{"formula": "monoclinic zirconium dioxide", "sg": "P2_1/c", "case": "niobium incorporated on the zirconium sublattice complexed with a missing oxygen atom, charge 0, spin 1/2, on the O site with 4 Zr at a mean 2.21 Å, about C1 symmetry, nucleus: Zr with 6 O at 2.03 to 2.31 Å, 3.35 Å from the atom with the most spin", "xc": "PBEsol on HSE06 geometries", "remark": "not checked against measurements", "quadrupole coupling eQVzz/h of ⁹¹Zr [MHz]": -27.2}